rhombohedral ScSnO2 in No. 166 by r2SCAN → DOS within ~0.2 eV of EF 0.098 states/eV per atom, direction-averaged Drude plasma frequency 6.041 eV, basal-plane Drude plasma energy ħω_p 7.359 eV, unscreened plasma frequency along c 1.076 eV, orientation-averaged ρλ product 18.80 10⁻¹⁶ Ω m², resistivity–mean free path product in the basal plane 12.67 10⁻¹⁶ Ω m²
trigonal Zr2Nb2VN5 in No. 156, cell parameters taken from Ta2Nb2VN5 by LDA → DOS within ~0.2 eV of EF 0.341 states/eV per atom
Mg2TiCd in P4/mmm by AM05 (remark: not the ground state) → DOS within ~0.2 eV of EF 0.978 states/eV per atom, Fermi velocity averaged over the Fermi surface 2.988 10⁵ m/s, maximum spin magnetic moment on a single atom 0.000 μ_B
Sn3SiGe4 in Amm2 by TM → DOS within ~0.2 eV of EF 0.070 states/eV per atom
ZrTaPt in P4/nmm by MS1 → DOS within ~0.2 eV of EF 0.740 states/eV per atom
orthorhombic Ru in No. 42 by LDA (VWN) → DOS within ~0.2 eV of EF 0.789 states/eV per atom, Fermi velocity averaged over the Fermi surface 5.809 10⁵ m/s
tetragonal VNi2Si2 in No. 139 by r2SCAN → DOS within ~0.2 eV of EF 0.315 states/eV per atom, spin polarisation of the electronic states near the Fermi level -55.33 %, maximum spin magnetic moment on a single atom 1.089 μ_B
tetragonal Y2RuZn2 in No. 139, cell parameters taken from Sc2RuZn2 by r2SCAN → DOS within ~0.2 eV of EF 0.348 states/eV per atom, direction-averaged Drude plasma frequency 4.556 eV, basal-plane Drude plasma energy ħω_p 3.668 eV, unscreened plasma frequency along c 5.947 eV, orientation-averaged ρλ product 16.13 10⁻¹⁶ Ω m², resistivity–mean free path product in the basal plane 24.97 10⁻¹⁶ Ω m²
tetragonal WPtAg in No. 129, (001) plane strained biaxially by +2.4%, remaining dimensions unchanged by TM → DOS within ~0.2 eV of EF 0.409 states/eV per atom, strain energy 27.79 meV per atom, ⟨σ∥⟩ (tension positive) 11.07 GPa
cubic MgAu2Al in No. 225 by r²SCAN+rVV10 → DOS within ~0.2 eV of EF 0.248 states/eV per atom, Fermi velocity averaged over the Fermi surface 13.79 10⁵ m/s
Mn2CoGa in F-43m, +2.4% biaxial strain in the (111) plane, other dimensions held by WC → DOS within ~0.2 eV of EF 1.068 states/eV per atom, Fermi velocity averaged over the Fermi surface 2.229 10⁵ m/s, spin polarisation of the electronic states near the Fermi level -39.65 %, maximum spin magnetic moment on a single atom 3.148 μ_B
tetragonal ZrNbGa2Sb2 in No. 99 by PBEsol → DOS within ~0.2 eV of EF 0.597 states/eV per atom, modulus of rigidity (Hill average) 61.86 GPa, Hill-averaged Young's modulus 156.7 GPa, elastic stiffness c11 157.8 GPa, elastic stiffness c12 91.33 GPa, elastic stiffness c13 84.44 GPa
L12 Ni3Pd by LDA → DOS within ~0.2 eV of EF 1.684 states/eV per atom, Fermi velocity averaged over the Fermi surface 2.536 10⁵ m/s, spin polarisation of the electronic states near the Fermi level -71.83 %, modulus of rigidity (Hill average) 100.1 GPa, Hill-averaged Young's modulus 263.6 GPa, elastic stiffness c11 323.6 GPa
Nb3Rh in Pm-3n, +1.5% biaxial strain in the (001) plane, other dimensions held by PBEsol → DOS within ~0.2 eV of EF 0.788 states/eV per atom, strain energy 11.82 meV per atom, ⟨σ∥⟩ (tension positive) 7.331 GPa
tetragonal Sc2HfCdC in No. 123, cell parameters taken from Sc2HfInC by OFR2 → DOS within ~0.2 eV of EF 0.541 states/eV per atom
orthorhombic RhB2 in No. 59 by TM → DOS within ~0.2 eV of EF 0.512 states/eV per atom
trigonal HfMo2Si2C5 in No. 156 by PBEsol → DOS within ~0.2 eV of EF 0.361 states/eV per atom
cubic ZrRuRhGa in No. 216 by LDA → DOS within ~0.2 eV of EF 0.100 states/eV per atom
tetragonal Nb2PtAu in No. 123, cell parameters taken from Nb2PtNi by PBEsol (remark: doubtful) → DOS within ~0.2 eV of EF 0.603 states/eV per atom, Fermi velocity averaged over the Fermi surface 5.033 10⁵ m/s
tetragonal MnCuAl in No. 129 by optB86b-vdW+SOC → DOS within ~0.2 eV of EF 0.657 states/eV per atom
hexagonal Li5Pt in No. 189 by HSE06 → DOS within ~0.2 eV of EF 0.239 states/eV per atom
orthorhombic Ru3Ni2 in No. 65 by OFR2 → DOS within ~0.2 eV of EF 1.296 states/eV per atom
hexagonal La2PdCuGe2 in No. 187, uniaxially strained by +0.8% along [1-100] by r²SCAN+SOC → DOS within ~0.2 eV of EF 0.512 states/eV per atom, strain energy 0.521 meV per atom, uniaxial stress (tension positive) 0.886 GPa
cubic Ir7Cd in No. 225, cell parameters taken from Ir7In by PBEsol (remark: doubtful) → DOS within ~0.2 eV of EF 0.802 states/eV per atom